Cd3Zn2Se3Te2 [Cm] by PET-OMat-S (machine-learned potential) => formation enthalpy -0.56 eV per atom
BiI₂Br [P1] by rVV10 => formation enthalpy -0.89 eV per atom
BiCu [Pmma] by PET-MAD-S 1.6 (machine-learned potential) (remark: doubtful: it includes the strain energy of another functional's geometry) => formation enthalpy 0.09 eV per atom
PtTa2Te3Se3 [Cm] by DFT (r2SCAN) (remark: doubtful: it includes the strain energy of another functional's geometry) => formation enthalpy -0.58 eV per atom
ZnCdGe2O6 [R3] by SevenNet-l3i5+D3(BJ) (machine-learned potential) => formation enthalpy -1.47 eV per atom
Ga₄Ti₈CN₃ [P3̄m1] by hybrid DFT (HSE06) (remark: doubtful: it includes the strain energy of another functional's geometry) => formation enthalpy -1.21 eV per atom
chalcopyrite Ga₀.₅Al₀.₅As [I4̄2d] by hybrid DFT (HSE06) => formation enthalpy -0.54 eV per atom
AuNb₂Ta₃ [P4/mmm] by DFT (r2SCAN) => formation enthalpy -0.03 eV per atom
Nb₅Se₂ [I4/mmm], isolated sheet, 1L nanosheet by HSE06+D3(BJ) (remark: doubtful: it includes the strain energy of another functional's geometry) => formation enthalpy -0.40 eV per atom
InRbPo [Cmcm] by DFT (r2SCAN) => formation enthalpy -0.72 eV per atom
ZrHfS₃ [C2/m] by MS-PBEl (remark: doubtful: it includes the strain energy of another functional's geometry) => formation enthalpy -1.58 eV per atom
NiHf₂AsP [P6₃/mmc] by DFT (r2SCAN) => formation enthalpy -1.15 eV per atom
ordered CuGa₀.₇₅Al₀.₂₅O₂ [P3̄m1] by r2SCAN+D3(BJ)-ATM (remark: doubtful: it includes the strain energy of another functional's geometry) => formation enthalpy -1.72 eV per atom
ordered La₂Hf₀.₅Zr₀.₅RuAs₂O₂ [I4̄2m] by vdW-DF (remark: doubtful: it includes the strain energy of another functional's geometry) => formation enthalpy -2.07 eV per atom
ordered Cd₀.₆Zn₀.₄S₀.₆Te₀.₄ [Cm] by hybrid DFT (HSE06) => formation enthalpy -0.72 eV per atom
Sn₂Sr₅ [C2/c] by DFT (r2SCAN) => formation enthalpy -0.60 eV per atom
ordered Cs₀.₄Na₀.₄Li₀.₂Br [C2/m] by DFT (PBEsol) => formation enthalpy -1.72 eV per atom
Sn₃Ni₂IrLa₃ [P6̄2m] by BEEF-vdW (remark: doubtful: it includes the strain energy of another functional's geometry) => formation enthalpy -0.69 eV per atom
K2CuAgHf2S6 [Amm2] by PET-OMat-S (machine-learned potential) => formation enthalpy -1.22 eV per atom
ordered Cu₂GeSe₂.₅S₀.₅ [P1] by DFT (r2SCAN) => formation enthalpy -0.31 eV per atom
Au₂Nb [P6/mmm] by DFT (r2SCAN) => formation enthalpy -0.17 eV per atom
ordered Pd₃Al₀.₅In₀.₅ [Fm3̄m] by r2SCAN+D3(BJ) => formation enthalpy -0.53 eV per atom
AuCu₅Mg₈Ge₂ [C2/m] by PET-OMat-S (machine-learned potential) => formation enthalpy -0.16 eV per atom
Ca₃SeC₃ [P6̄m2] by MACE-MPA-0 (machine-learned potential) => formation enthalpy -0.67 eV per atom